Crystal & Symmetry & System & Theory & Remark & Result \\
\hline
cubic CoNb & No. 221 & - & LDA & - & net magnetic moment 0.70 μB/atom \\
hexagonal Co$_6$BGa$_2$ & No. 189 & - & PET-OMat-S (machine-learned potential) & - & bulk modulus 173 GPa \\
MnFe5CoGe & P2/m & +1% biaxial strain in the (100) plane & HSE06 & - & density of states within about 0.4 eV of the Fermi level 0.387 states/eV per atom; spin polarisation near the Fermi level -43.10 %; largest spin moment on one atom 3.676 μB \\
C16H6S6 & C2/c & at 1.5 GPa & LDA & - & mean electron effective mass 2.33 m_e \\
Pt2Si3 & P63/mmc & +2% biaxial strain in the (10-10) plane & r2SCAN & doubtful & energy relative to the unstrained cell 10.24 meV/atom \\
Mn2Co3GaS8 & R-3m & - & LDA & not the ground state & net magnetic moment 0.66 μB/atom \\
rhombohedral Cu$_2$TiCl$_6$ & No. 146 & - & rev-vdW-DF2 & doubtful & hole mass (harmonic mean over directions) 1.363 m_e \\
orthorhombic Sc$_3$Li$_4$Si$_4$ & No. 71 & with the lattice vectors of Sc$_3$Cu$_4$Si$_4$ & PBEsol & - & density of states within about 0.4 eV of the Fermi level 0.256 states/eV per atom \\
tetragonal AgCd$_6$Sn & No. 123 & - & PBEsol & - & volume 21.0 Å³/atom \\
Nb3Ni2Si3Ge & Cm & - & r2SCAN & - & density of states within about 0.2 eV of the Fermi level 0.481 states/eV per atom \\
trigonal ordered In$_{0.625}$Ga$_{0.375}$Se & No. 156 & - & rev-vdW-DF2 & doubtful: the gap is so narrow that the bands may be inverted & hole mass (harmonic mean over directions) 0.113 m_e \\
C10H4Br4N2 & Cc & at 2 GPa & LDA & - & hole mass (harmonic mean over directions) 7.010 m_e \\
cubic cesium manganese chloride & - & (001) plane strained biaxially by +1.5% & r2SCAN & - & largest spin moment on one atom 4.363 μB \\
orthorhombic ordered Cd$_{0.25}$Mg$_{0.75}$S & No. 25 & - & LDA & - & formation energy -1.31 eV/atom \\
tetragonal ordered Ta$_{0.5}$Nb$_{0.5}$Sn$_2$ & No. 97 & (110) plane strained biaxially by +1.5% & HSE06 & - & calculated band gap 0.00 eV \\
hexagonal Zr$_3$InN$_2$ & No. 194 & at a pressure of 16 GPa & TM & - & density of states within about 0.4 eV of the Fermi level 0.462 states/eV per atom \\